[MACE-MPA-0+D3(BJ) (machine-learned potential)] YGaN2 (I41/amd): wavenumber of the lowest-lying optical phonon at the Brillouin zone centre (negative if imaginary) = -236.2 cm-1
[PET-MAD-S 1.6 (machine-learned potential)] RbBr2Cl (P4/mmm): wavenumber of the lowest-lying optical phonon at the Brillouin zone centre (negative if imaginary) = -25.55 cm-1
[DFT-PBE] VO2 (Fm-3m) (remark: doubtful): wavenumber of the lowest-lying optical phonon at the Brillouin zone centre (negative if imaginary) = -69.21 cm-1
[PET-OMat-S (machine-learned potential)] tetragonal LiInCl2 (P4/mmm): wavenumber of the lowest-lying optical phonon at the Brillouin zone centre (negative if imaginary) = -166.3 cm-1
[MACE-MPA-0 (machine-learned potential)] gamma-TiAl (P4/mmm), +1% uniaxial strain along [100]: wavenumber of the lowest-lying optical phonon at the Brillouin zone centre (negative if imaginary) = 228.9 cm-1
[optB88-vdW] orthorhombic LiTaO3 (Cmcm): wavenumber of the lowest-lying optical phonon at the Brillouin zone centre (negative if imaginary) = 39.36 cm-1
[PET-OMat-S (machine-learned potential)] rhombohedral Cs4HfPbCl12 (R-3m): wavenumber of the lowest-lying optical phonon at the Brillouin zone centre (negative if imaginary) = 18.77 cm-1
[SevenNet-0 (machine-learned potential)] trigonal LuScO3 (P3m1): wavenumber of the lowest-lying optical phonon at the Brillouin zone centre (negative if imaginary) = 133.6 cm-1
[rVV10] GeBi2Sb2S7 (P3m1): wavenumber of the lowest-lying optical phonon at the Brillouin zone centre (negative if imaginary) = -45.55 cm-1
[EAM (force field)] monoclinic FePtPdNi (P2/m): wavenumber of the lowest-lying optical phonon at the Brillouin zone centre (negative if imaginary) = 32.48 cm-1
[DFT-PBE] NiMoP2 (P63/mmc): wavenumber of the lowest-lying optical phonon at the Brillouin zone centre (negative if imaginary) = 116.5 cm-1
[vdW-DF-cx] MoSSe, 2D sheet, +1% in-plane biaxial strain: wavenumber of the lowest-lying optical phonon at the Brillouin zone centre (negative if imaginary) = 202.7 cm-1
[PBE+D3(BJ)] trigonal Pd3P2S8 (P-3m1), -1.5% uniaxial strain parallel to [1-100]: wavenumber of the lowest-lying optical phonon at the Brillouin zone centre (negative if imaginary) = 78.14 cm-1, average high-frequency dielectric constant = 7.299, static refractive index n(0) averaged over directions = 2.702
[MACE-MPA-0 (machine-learned potential)] monoclinic SrHfZn4Sb4 (P2/m) (remark: doubtful: it relaxed to a cell whose proportions differ from the given one's by over 8%): wavenumber of the lowest-lying optical phonon at the Brillouin zone centre (negative if imaginary) = 20.76 cm-1
[DFT-PBEsol] trigonal CaCdZnSe3 (P3m1): wavenumber of the lowest-lying optical phonon at the Brillouin zone centre (negative if imaginary) = 18.53 cm-1
[PET-OMat-S (machine-learned potential)] hexagonal Ti4GaC2Bi (P-6m2): wavenumber of the lowest-lying optical phonon at the Brillouin zone centre (negative if imaginary) = 63.71 cm-1
[SevenNet-0 (machine-learned potential)] trigonal Cd2HgZnS4 (P3m1): wavenumber of the lowest-lying optical phonon at the Brillouin zone centre (negative if imaginary) = 27.46 cm-1
[DFT-PBEsol] monoclinic SnGeSi4N8 (Pm): wavenumber of the lowest-lying optical phonon at the Brillouin zone centre (negative if imaginary) = 94.32 cm-1, average high-frequency dielectric constant = 4.775, static refractive index n(0) averaged over directions = 2.185
[DFT-PBE] trigonal MnZnOS (P3m1), -2.25% [0001] uniaxial strain, lateral dimensions fixed: wavenumber of the lowest-lying optical phonon at the Brillouin zone centre (negative if imaginary) = 74.03 cm-1
[DFT-r2SCAN] LaH2F (P6/mmm), -1% uniaxial strain along [11-20]: wavenumber of the lowest-lying optical phonon at the Brillouin zone centre (negative if imaginary) = 58.95 cm-1, average high-frequency dielectric constant = 3.566
[DFT-PBEsol] anti-Ruddlesden–Popper Ca4As2O (I4/mmm), +2% uniaxial strain along [001]: wavenumber of the lowest-lying optical phonon at the Brillouin zone centre (negative if imaginary) = 45.31 cm-1
[DFT-PBE] rhombohedral SnPbSi6 (R3m), in the SnGeSi6 lattice: wavenumber of the lowest-lying optical phonon at the Brillouin zone centre (negative if imaginary) = 30.19 cm-1
[DFT-PBE] tetragonal InGaP2 (P-4m2), in the InGaAs2 lattice: wavenumber of the lowest-lying optical phonon at the Brillouin zone centre (negative if imaginary) = 82.86 cm-1
[PET-OMat-S (machine-learned potential)] rhombohedral TlYS2 (R-3m), in the TlBiS2 lattice: wavenumber of the lowest-lying optical phonon at the Brillouin zone centre (negative if imaginary) = 40.94 cm-1